First-principles data

Within r²SCAN ΔSCF, Cl on S's site next to interstitial H in zinc-blende ZnS (F-43m) (charge 0, atom: S with 4 Zn at 2.31 to 2.33 Å, 2.9 Å from the defect) (remark: such values missed their lab check, which had only other elements) is found to have a core-level S 2p binding-energy shift (relative to the perfect crystal) of -0.15 eV, an initial-state part of the S 2p shift (relative to the perfect crystal) of -0.14 eV and a final-state (screening) part of the S 2p shift (relative to the perfect crystal) of -0.01 eV.

An S atom (bonded to 1 F at 1.57 Å and 3 Mo at 2.33 to 2.34 Å; bonded to the added F; 1.8 Å into the monolayer MoS2 from the interface) at an S vacancy with added 2 F (charge +2; 1.2 Å into the monolayer MoS2 from the interface) in a stack of amorphous SiO2 film on a monolayer of MoS2 was studied in HSE06 ΔSCF on HSE06+D3(BJ) geometries (remark: atoms' shifts narrowly missed their lab check; one small model of the interface), where its core-level S 2p binding-energy shift (relative to the mean line inside the monolayer MoS2 without the defect) equals 3.99 eV.

Within r²SCAN ΔSCF, N on O's site next to S on O's site in β-Ga2O3 (C2/m) (charge +3, on the O site with 3 Ga at 1.84 to 1.94 Å, atom: S with 1 N at 1.62 Å, 1 O at 1.66 Å and 2 Ga at 2.36 to 2.46 Å, part of the defect) (remark: such values missed their lab check, which had only other elements) is found to have a core-level S 2p binding-energy shift (relative to S on O's site at charge 0) of 4.92 eV, an initial-state part of the S 2p shift (relative to S on O's site at charge 0) of 4.79 eV and a final-state (screening) part of the S 2p shift (relative to S on O's site at charge 0) of 0.13 eV.